Computed values

Ba8Sb4OF2 (I4/mmm) by r²SCAN+rVV10 -> E_form -2.13 eV/atom
zirconium chromium boride Zr2CrB6 (P6/mmm) by r2SCAN -> unscreened free-carrier plasma energy ħω_p 3.30 eV, lowest plasmon energy 21.26 eV, percentage of solar radiation absorbed by an opaque slab 47 %, luminous transmittance T_lum for a 10 nm thin film 26 %, width of the photon-energy range with hyperbolic dispersion 0.00 eV, average imaginary part of the interband relative permittivity (800–2500 nm) 35
In2S3 (Cc) by r²SCAN+rVV10 -> formation energy relative to the convex hull 67 meV per atom, E_coh per atom 3.61 eV/atom, D_calc 4.18 g/cm3 [lab value: In2S3 (I41/amd): cohesive energy 3.45 eV per atom (heats of formation), density 4.63 g/cm³]
Sr8Mg2Zn (C2/m) by r2SCAN -> E_form -0.01 eV/atom